First-principles data

Calculations on Ge<sub>2</sub>Si<sub>2</sub>Sn (R3m) with DFT-PBEsol yield a minimum optical phonon frequency ω<sub>min</sub> at the Γ point (imaginary modes negative) of 42.67 cm⁻¹.
Calculations on B<sub>4</sub>Co<sub>3</sub>Ir<sub>3</sub>Sc<sub>2</sub> (Cmmm) with PET-OMat-S (machine-learned potential) yield a bulk modulus of 237 GPa.
Calculations on Cu<sub>5</sub>W (P-62m) with r2SCAN+SOC yield an atomic volume of 12.2 Å³/atom.
With PET-MAD-S 1.6 (machine-learned potential), we obtain for Mg₂KGaS₄ (I4̄2m, #121) a formation enthalpy of -1.39 eV atom⁻¹.
Calculations on MnNi<sub>7</sub> (Fm-3m) ((001) in-plane biaxial strain of -1.5%) with MEAM (force field) (remark: without LO-TO splitting) yield a top zone-centre optical mode of 339 cm⁻¹.
Calculations on CLiNS (R3m) with DFT (LDA) yield a formation enthalpy of -0.39 eV atom⁻¹.
Calculations on AgCo<sub>7</sub> (Fm-3m) with DFT-PBEsol yield an electronic density of states near the Fermi level (within about 0.2 eV) of 1.218 states/eV per atom, a spin polarization near E<sub>F</sub> of -76.35 %, a G<sub>VRH</sub> of 97.95 GPa, a modulus of elasticity (Hill average) of 255.7 GPa, an elastic constant C<sub>11</sub> of 290.5 GPa and an elastic constant C<sub>12</sub> of 183.4 GPa.
Calculations on MgV2Te4 (C2/m) with hybrid DFT (HSE06) yield a formation enthalpy of -0.82 eV atom⁻¹.